Calculated properties

## TiWSSe₃ (P3m1)
HSE06+D3(BJ) results
volume: 19 Å³/atom

## Lu₂S₂Se (Immm)
MACE-MPA-0+D3(BJ) (machine-learned potential) results
volume: 24 Å³/atom

## AgAu₂TeSe₃I (Cm)
vdW-DF3-opt2 results
remark: doubtful: it relaxed to a cell whose proportions differ from the given one's by over 8%
volume: 27 Å³/atom

## half-Heusler LiInGe
optB88-vdW results
volume: 22 Å³/atom

## titanium nitride (Ti₃N₄) (R-3m)
PET-OMat-S (machine-learned potential) results
volume: 10 Å³/atom

## In3GaP2Sb2 (Cm)
MACE-MPA-0 (machine-learned potential) results
volume: 29 Å³/atom

## hafnium palladium nickel germanide (HfPdNi₂Ge₂) (P4mm), +2% biaxial strain in the (001) plane
PET-OMat-S (machine-learned potential) results
volume: 15 Å³/atom

## cadmium mercury zinc telluride (CdHg₂ZnTe₄) (Pmm2)
r2SCAN0 results
volume: 33 Å³/atom

## BaSbAsBi (Cm)
r²SCAN results
volume: 35 Å³/atom

## tantalum niobium silicide (TaNbSi₄) (Cm)
PET-MAD-S 1.6 (machine-learned potential) results
volume: 16 Å³/atom

## lead silicide (Pb₂Si₃) (C2/m)
PET-OMat-S (machine-learned potential) results
volume: 28 Å³/atom

## ZrTiPdIn intermetallic (P4mm)
MACE-MPA-0 (machine-learned potential) results
volume: 19 Å³/atom